## Cd3ZnSe4 (I-42m)
PBEsol results
V/N: 26.5 A^3/atom

## AgGa5Te8 (P-42m)
r²SCAN results
V/N: 31.5 A^3/atom